Computed values

At the DFT (PBE) level, C$_{3}$MoNb$_{5}$P$_{3}$ in P3m1, trigonal shows a mean atomic volume of 13.5 Å³/atom.
According to CHGNet 0.3.0 (machine-learned potential), AlAs$_{6}$Ga$_{3}$In$_{2}$ in P3m1, trigonal (-0.5% (0001) biaxial strain) has a mean atomic volume of 25.6 Å³/atom.